Within BLYP+D3, a (10-10)-oriented surface of trigonal CdZn2S3 (P31m, No. 157) (film 11.7 angstroms in thickness) is found to have an ionization potential of 5.5 eV.
Within vdW-DF3-opt1, a 2D sheet of monoclinic In2Ga6Se7S (Cm, No. 8) (2L) (remark: doubtful) is found to have an ionization potential of 5.7 eV.
A (010)-oriented surface of monoclinic MgCd3S2Te2 (Cm, No. 8) (film 8.7 angstroms in thickness) was studied in r2SCAN, where its ionization potential equals 5.9 eV.
A 2D sheet of monoclinic WMo2S6 (Cm, No. 8) (number of layers: 1) was studied in HSE06+D3(BJ), where its ionization potential equals 6.3 eV.
The (110) surface of Bi2OSF2 (Pmc21) (3.4 Å film) was studied in HISS+SOC, where its ionization potential equals 7.0 eV.
A (11-20)-oriented surface of trigonal SrSbAsO6 (P312, No. 149) (film 5.1 angstroms in thickness) was studied in PBEsol+D3(BJ), where its ionization potential equals 6.3 eV.
The (110) surface of In2PAs (Pca21) (10.3 Å film) was studied in PBEsol, where its ionization potential equals 4.7 eV.
The (110) surface of CdCN2 (I-42d) (6.9 Å film) was studied in WC, where its ionization potential equals 6.0 eV.
Within HSE06, a (001)-oriented surface of monoclinic LuVO4 (P2/c, No. 13) (film 10.1 angstroms in thickness) is found to have an ionization potential of 8.4 eV.
Within HSE12s+SOC, a (100)-oriented surface of monoclinic Ba2GaSnAs (P21/m, No. 11) (film 15.0 angstroms in thickness) is found to have an ionization potential of 3.0 eV.
Within HSEsol, a (10-11)-oriented surface of rhombohedral CaHfO3 (R-3, No. 148) (film 9.1 angstroms in thickness) is found to have an ionization potential of 6.2 eV.
Within LDA, a (100)-oriented surface of monoclinic Cd3Hg2S3Se2 (C2, No. 5) (film 9.4 angstroms in thickness) is found to have an ionization potential of 5.9 eV.
Within HSE06, a (110)-oriented surface of monoclinic Sn5S6 (C2/m, No. 12) (film 11.8 angstroms in thickness) (remark: doubtful: the cells may differ in a second way, such as a distortion that only some of them made, so their differences needn't come from the stated change) is found to have an ionization potential of 5.5 eV.
Within r2SCAN, the (11-20) surface of Ba2CdZnO2S2 (P3m1) (6.1 Å film) is found to have an ionization potential of 4.7 eV.
A (100)-oriented surface of tetragonal ordered Sr0.5Ca0.5Te2 (P4/nbm, No. 125) (film 6.8 angstroms in thickness) was studied in sX-LDA, where its ionization potential equals 5.8 eV.
Within mTASK, a (001)-oriented surface of monoclinic AgSbS2 (P2/c, No. 13) (film 10.8 angstroms in thickness) is found to have an ionization potential of 5.3 eV.
Within PBEsol, the (001) surface of ScAgTe2 (P-421m) (4.6 Å film) is found to have an ionization potential of 5.7 eV.
Within HSE06+D3, a 2D sheet of monoclinic BiSeI (P21/m, No. 11) (3L) is found to have an ionization potential of 6.5 eV. As measured, BiSeI (Pnma) has an ionisation energy of 6.3 eV (approximate; BiOI contamination observed on sample surface).
Within PBEsol+D3, the (100) surface of MgZn2Se3 (I-4m2) (8.1 Å film) is found to have an ionization potential of 6.0 eV.
Within PBEsol, N on the O site (site 2 of 2) in a sheet of Co2TeO3Cl2 (1-in-12 replacement) (remark: doubtful) is found to have an ionization potential of 6.0 eV.
A sheet of InSiTe3 (C2/m) (2 layers) was studied in rVV10, where its ionization potential equals 5.3 eV.
Within HSE12, a 2D sheet of ScInS3 is found to have an ionization potential of 7.3 eV.
A (010)-oriented surface of monoclinic BaCuBiSe3 (P21/m, No. 11) (film 8.3 angstroms in thickness) was studied in AM05, where its ionization potential equals 4.1 eV.
A (110)-oriented surface of cubic SiN2 (Pa-3, No. 205) (film 9.4 angstroms in thickness) was studied in PBEsol, where its ionization potential equals 5.5 eV.
Within r2SCAN, a (110)-oriented surface of tetragonal ordered Cd0.5Zn0.5S (I-42d, No. 122) (film 6.0 angstroms in thickness) is found to have an ionization potential of 6.2 eV.
A (110)-oriented surface of triclinic BaAs2Te2Se6 (P-1, No. 2) (film 4.3 angstroms in thickness) was studied in HSE06, where its ionization potential equals 5.1 eV.
The (010) surface of SrYAgSTe2 (Cmcm) (7.1 Å film) was studied in HISS, where its ionization potential equals 4.5 eV.
Within HSE06, a (100)-oriented surface of tetragonal Li2CdSiS4 (I-4, No. 82) (film 14.0 angstroms in thickness) is found to have an ionization potential of 6.4 eV.
Within HSE06, a (110)-oriented surface of monoclinic Cu2Ge3O8 (C2/m, No. 12) (film 9.7 angstroms in thickness) (remark: not the ground state) is found to have an ionization potential of 8.0 eV.
A (11-20)-oriented surface of trigonal Ca2SnTe3 (P-3m1, No. 164) (film 11.1 angstroms in thickness) was studied in r2SCAN, where its ionization potential equals 4.2 eV.
A neutral O vacancy defect (site 3 of 3) in a sheet of MnTeMoO6 (supercell of 36 atoms) was studied in r²SCAN+rVV10 (remark: doubtful), where its ionization potential equals 5.9 eV.
Within HSE06, a (11-20)-oriented surface of rhombohedral Cs3GaF6 (R-3, No. 148) (film 10.1 angstroms in thickness) (remark: doubtful: the cells may differ in a second way, such as a distortion that only some of them made, so their differences needn't come from the stated change) is found to have an ionization potential of 8.5 eV.